First-principles data

Cd4HfSnO8 (P2/m) was studied in GGA-PBE, where its formation energy referenced to the Pbam phases of Cd2SnO4 and Cd2HfO4 equals 0.405 meV atom⁻¹.